DFT results

(11-20) trigonal Ga2CO surface (P3m1), 6.7 Å film / BLYP / work function Φ: 4.81 eV
WCoSi (Pnma), (100) surface, 6.0 Å film / DFT (PBE) / calculated bandgap: 0.00 eV
rhombohedral PbSnSTe (R3m) / DFT (PBE) (remark: without LO-TO splitting) / highest Γ-point phonon frequency: 160 cm⁻¹
6H-CdI2 (P-3m1), two-dimensional (2D) nanosheet, 2 layers / HSE06+D3(BJ) / electron affinity: 3.63 eV
(1 1 0) B2 CoAl surface (Pm-3m), 10.1 Å film / r2SCAN meta-GGA / mean density of states in a window of roughly ±0.2 eV centred on EF: 0.548 states/eV per atom
(0 0 1) fcc Pd surface, 15.5 Å film / rVV10 / mean density of states in a window of roughly ±0.2 eV centred on EF: 2.151 states/eV per atom
(1 0 0) tetragonal Mg5S4Te surface (I-4m2), 8.3 Å film / DFT-LDA / calculated bandgap: 1.89 eV
hexagonal CaFCl (P63/mmc) / HSE06@PBE / calculated bandgap: 7.16 eV
orthorhombic Ti2TaNbSi4 (Pmm2) / DFT (PBE) / average volume per atom: 15.3 A^3/atom
orthorhombic SnO (Pnma), two-dimensional (2D) nanosheet, 4 layers / rVV10 / average nearest-neighbor distance ⟨dNN⟩: 2.163 angstrom / thickness excluding van der Waals radii: 20.43 angstrom / average interlayer spacing: 5.915 angstrom
FePtPd2Ni4 (P4mm) / r2SCAN meta-GGA / cell parameter a: 3.723 angstrom / unit-cell parameter c: 7.240 angstrom
Pt (Fm-3m) / DFT (PBEsol) / mean density of states in a window of roughly ±0.4 eV centred on EF: 1.483 states/eV per atom
AgSnSe2 (R-3m), Cl substituting for Se, 1 in 14 / DFT (PBE) / mean density of states in a window of roughly ±0.4 eV centred on EF: 0.291 states/eV per atom
(1 1 0) chalcopyrite CuInTe2 surface, 4.3 Å film / HSE06 hybrid DFT / calculated bandgap: 1.75 eV; vs experiment: bulk CuInTe2 (chalcopyrite, I-42d): band gap 0.95 eV (298 K)
triclinic SiO2 (P1), Al_Si (site 3 of 4), 1 in 8 / DFT (PBE) / cell parameter a: 4.977 angstrom / cell parameter along the b axis: 7.190 angstrom / unit-cell parameter c: 7.200 angstrom / average bond length at the dopant site (4 nearest neighbors): 1.751 angstrom / atomic volume change ΔΩ/Ω0: 2.498 %
orthorhombic Mg3Cd2Be3S8 (Cmm2) / DFT (PBEsol) / average volume per atom: 19.5 A^3/atom
AgTaO3 (R-3c) / DFT-LDA / calculated smallest direct gap: 1.638 eV
tetragonal TaNbS2F4 (P4/mmm) / DFT (PBEsol) / mean density of states in a window of roughly ±0.4 eV centred on EF: 0.457 states/eV per atom
trigonal CdHgSeTe (P3m1), Hg_Cd⁰, 36-atom cell, from the pure elements / DFT-LDA / defect formation enthalpy ΔHf: 0.52 eV
tetragonal HfVNiSi2 (I-4m2) / RPBE (remark: doubtful: it includes the strain energy of another functional's geometry) / ΔEf: -0.45 eV atom⁻¹
cubic La3Pt3Bi4 (I-43d), Vac_Pt⁰, 40-atom cell / r2SCAN meta-GGA / mean density of states in a window of roughly ±0.4 eV centred on EF: 0.750 states/eV per atom
monoclinic BiSbS3 (P21/m), two-dimensional (2D) nanosheet, 2 layers / HSE06@PBE / electron affinity: 4.98 eV
tetragonal Nb5CN4 (I4/m) / DFT (PBE) / mean density of states in a window of roughly ±0.4 eV centred on EF: 0.399 states/eV per atom
Ti4Ta2NbMoC8 (Pm) / DFT (PBEsol) / ΔEf: -0.72 eV atom⁻¹
NaGa4, (100)-oriented film, about 8 Å thick, with Al for the outermost Ga / optB88-vdW (remark: doubtful) / mean density of states in a window of roughly ±0.2 eV centred on EF: 0.411 states/eV per atom
Janus PtSSe / optB88-vdW (remark: doubtful) / mean density of states in a window of roughly ±0.2 eV centred on EF: 0.140 states/eV per atom
orthorhombic Ge5Si (Imm2) / HSE06@PBE / calculated smallest direct gap: 0.736 eV
trigonal ZrTiS4 (P-3m1), vanadium replacing Ti, 1 in 4 / PBE+D3(BJ) / cell parameter a: 3.493 angstrom / unit-cell parameter c: 11.18 angstrom / average bond length at the dopant site (6 nearest neighbors): 2.404 angstrom / atomic volume change ΔΩ/Ω0: -1.387 %
YScInN3 (C2/m) / SCAN (remark: doubtful: it includes the strain energy of another functional's geometry) / ΔEf: -1.33 eV atom⁻¹
orthorhombic Sb2Se3 (Pnma), two-dimensional (2D) nanosheet, 2 layers / PBE0@PBE / calculated bandgap: 1.84 eV; vs experiment: bulk Sb2Se3 (orthorhombic, Pnma): band gap 1.2 eV (0 K, approximate)
(11-20) hexagonal YAuGe surface (P63mc), 6.7 Å film / SevenNet-0 (machine-learned potential) / surface energy γ: 0.93 J/m^2
rhombohedral IrPt (R-3m) / DFT-LDA / mean density of states in a window of roughly ±0.4 eV centred on EF: 1.255 states/eV per atom